DFT results

1. ordered Hf2Fe2IrRhAl0.5In1.5 (#42): HSE (remark: doubtful) calculated band gap 0.64 eV
2. Bi2VSbO8 (#82): HSE calculated band gap 3.70 eV
3. KIrF6 (R-3m): r²SCAN calculated band gap 0.34 eV
4. MgGeAsP (#24): HSE calculated band gap 2.02 eV